Calculated properties

tetragonal ZnCuO2 (P-4m2, tetragonal) by PBE+U => largest atomic spin magnetic moment 0.583 μ_B